When Nb on Hf's site next to a vacancy of O in monoclinic HfO2 (space group P21/c) (charge 0, spin 1/2, on the O site with 4 Hf at a mean 2.20 Å, about C1 symmetry, nucleus: Hf with 6 O at 2.03 to 2.24 Å, 3.41 Å from the atom with the most spin) is calculated with DD-PBE0 on HSE06 geometries, the Voronoi spin population of the atom is 0.002 electrons.